Simulation summary

1. VTcTe (F-43m), wavelength: 589: HSE06 with independent particles ε$_{∞}$ (HSE06-IPA) 21.34
2. SrLaO$_{2}$(O$_{2}$) (Cm): HSE06 with independent particles ε$_{∞}$ (HSE06-IPA) 3.37, linear absorption coefficient at a wavelength of 193 nm from HSE06 hybrid-functional bands 8.98 per μm
3. CaBiF$_{6}$ (R-3): HSE06 with independent particles ε$_{∞}$ (HSE06-IPA) 2.32, linear absorption coefficient at a wavelength of 193 nm from HSE06 hybrid-functional bands 33.60 per μm
4. BeZn$_{3}$Al$_{4}$Sb$_{4}$Te$_{4}$ (Pm): HSE06 with independent particles ε$_{∞}$ (HSE06-IPA) 8.32, linear absorption coefficient at a wavelength of 248 nm from HSE06 hybrid-functional bands 144.27 per μm